AuC2N3 [Cmcm], +1.2% biaxial strain in the (001) plane by rVV10 => energy relative to the unstrained cell 0.460 meV/atom, mean in-plane stress, positive in tension 0.416 GPa
InGa2Al2As5 [I-4m2], +3% uniaxial strain along [110], other dimensions held by GFN1-xTB (tight binding) => energy relative to the unstrained cell 5.624 meV/atom, uniaxial stress, positive in tension 2.532 GPa
Au2HgSiS3Te [Cm], +1.5% biaxial strain in the (001) plane by SCAN+rVV10 => energy relative to the unstrained cell 0.978 meV/atom, mean in-plane stress, positive in tension 0.276 GPa
hexagonal gallium nitride, +2.25% shear strain between [1-100] and [11-20] by PBEsol+D4 => energy relative to the unstrained cell 1.921 meV/atom, shear stress 2.451 GPa